compound	symmetry	case	theory	remark	formation energy [eV]
Ta$_3$Nb$_2$Au	P4/mmm, #123	neutral Ta-site vacancy (next to 4 Au, 4 Nb and 6 Ta), 24-atom simulation cell, with respect to the elemental phases	hybrid DFT (HSE06)	doubtful: it includes the strain energy of another functional's geometry	2.3
Ba$_2$RuN$_2$	I4/mmm, #139	neutral Ru-site vacancy, 25-atom simulation cell, with respect to the elemental phases	vdW-DF-cx	doubtful: it includes the strain energy of another functional's geometry	1.8
GeFCl	P1	neutral Cl vacancy (2-fold site), 36-atom cell, from the pure elements	hybrid DFT (HSE06)	doubtful: it includes the strain energy of another functional's geometry	2.8
Ga$_4$P$_2$AsSb	Pm, #6	neutral Ga-site vacancy (next to 3 P and 1 Sb), 32-atom simulation cell, with respect to the elemental phases	mBEEF	doubtful: it includes the strain energy of another functional's geometry	3.0
CaMg3O4	Pmmm	neutral O vacancy (site 2 of 3), 32-atom cell, from the pure elements	DFT (LDA)	doubtful: it includes the strain energy of another functional's geometry	7.0
Sc$_3$Rh$_2$PdGa$_3$	P31m, #157	neutral Pd antisite on the Sc site, 27-atom simulation cell, with respect to the elemental phases	optB88-vdW	doubtful: it includes the strain energy of another functional's geometry	1.2
Sc$_3$FeC$_3$	Cmcm, #63	neutral Fe-site vacancy, 28-atom simulation cell, with respect to the elemental phases	DFT (PBEsol)	-	5.1
Y$_2$Sc$_2$GaN$_5$	R$\bar{3}$m, #166	neutral N-site vacancy (next to 6 Y), 30-atom simulation cell, with respect to the elemental phases	DFT (LDA)	doubtful: it includes the strain energy of another functional's geometry	4.3
Y$_6$As$_2$Sb$_3$Bi	P$\bar{1}$, #2	neutral Y-site vacancy (next to 2 As, 1 Bi and 3 Sb), 36-atom simulation cell, with respect to the elemental phases	hybrid DFT (HSE06)	doubtful: it includes the strain energy of another functional's geometry	5.7
In$_5$Ga$_3$As$_4$Sb$_4$	P1, #1	neutral Ga antisite on the In site (site 2 of 5), 32-atom simulation cell, with respect to the elemental phases	SevenNet-l3i5+D3(BJ) (machine-learned potential)	-	-0.2
ScAuO$_3$	Cmmm, #65	neutral native Au interstitial, 30-atom simulation cell, with respect to the elemental phases	hybrid DFT (HSE06)	doubtful: it includes the strain energy of another functional's geometry	4.1
Ba4SbS2	P21/m	neutral Ba interstitial, 28-atom cell, from the pure elements	DFT (r2SCAN)	-	2.0
Nb$_4$Ir$_3$Rh	Pmmm, #47	neutral B interstitial, 32-atom simulation cell, with respect to the elemental phases	r2SCAN+SOC	doubtful: it includes the strain energy of another functional's geometry	0.0
Cd$_4$Se$_3$Te	P3m1, #156	neutral Cd antisite on the Te site (site 1 of 2), 48-atom simulation cell, with respect to the elemental phases	MACE-MPA-0+D3(BJ) (machine-learned potential)	-	2.2
CoCu$_6$Al	P4/mmm, #123	neutral Co-site vacancy, 32-atom simulation cell, with respect to the elemental phases	DFT (PBEsol)	-	0.8
Li$_2$PtAl	F$\bar{4}$3m, #216	neutral Li antisite on the Al site, 64-atom simulation cell, with respect to the elemental phases	DFT (r2SCAN)	-	1.1
Na$_2$PdH$_4$	I4/mmm, #139	neutral Pd-site vacancy, 28-atom simulation cell, with respect to the elemental phases	MS1	doubtful: it includes the strain energy of another functional's geometry	2.0
Sc2GeN	R-3m	neutral Sc vacancy, 28-atom cell, from the pure elements	DFT (PBEsol)	-	3.9
Rh$_3$Pt$_{13}$	Amm2, #38	neutral Rh-site vacancy (next to 11 Pt and 1 Rh), Rh-rich limit, 32-atom supercell	DFT (r2SCAN)	-	0.7
Co$_3$Ag$_2$Cu$_3$	Cm, #8	neutral Co antisite on the Ag site (site 2 of 2), 24-atom simulation cell, with respect to the elemental phases	MS0	doubtful: it includes the strain energy of another functional's geometry	-0.7
NaCuZr$_2$F$_{11}$	P$\bar{1}$, #2	neutral F-site vacancy (site 3 of 6), 30-atom simulation cell, with respect to the elemental phases	r2SCAN+rVV10	doubtful	4.2
SrPd4Bi2	I4/mcm	neutral Bi-on-Pd antisite, 28-atom cell, from the pure elements	PET-OMAD-S (machine-learned potential)	-	1.1
NbSnS2Se2	P-3m1	neutral Se vacancy, 24-atom cell, from the pure elements	HSE06+D3(BJ)	doubtful: it includes the strain energy of another functional's geometry	2.1
SrLaPSe	R3m, #160	neutral Se antisite on the P site, 28-atom simulation cell, with respect to the elemental phases	MACE-MPA-0 (machine-learned potential)	-	-1.3
Sr3NbTi2O9	Cmmm	neutral O vacancy (site 2 of 4), 30-atom cell, from the pure elements	DFT (r2SCAN)	-	6.5
4H-GeC	-	neutral Ge-site vacancy (site 2 of 2), Ge-rich limit, 32-atom supercell	DFT (LDA)	doubtful: it includes the strain energy of another functional's geometry	6.7
Ba$_5$Sn$_2$Bi	I4/mcm, #140	neutral Sn-site vacancy, 32-atom simulation cell, with respect to the elemental phases	DFT (PBEsol)	-	2.3
Mg$_5$Rh$_4$In	P4/mmm, #123	neutral In-site vacancy, 40-atom simulation cell, with respect to the elemental phases	DFT (PBEsol)	-	0.9
Mg$_7$Au$_2$In	I4/mmm, #139	neutral In-site vacancy, 50-atom simulation cell, with respect to the elemental phases	hybrid DFT (HSE06)	doubtful: it includes the strain energy of another functional's geometry	1.4
MgZnO2	Pmc21	neutral O vacancy (site 1 of 2), 32-atom cell, from the pure elements	SevenNet-0 (machine-learned potential)	-	5.5
SnPtO$_4$	P2/m, #10	neutral Sn antisite on the Pt site, 24-atom simulation cell, with respect to the elemental phases	SevenNet-0 (machine-learned potential)	doubtful	-3.8
Ti$_3$InN$_2$	P6$_3$/mmc, #194	neutral H interstitial, 48-atom simulation cell, with respect to the elemental phases	DFT (r2SCAN)	-	0.5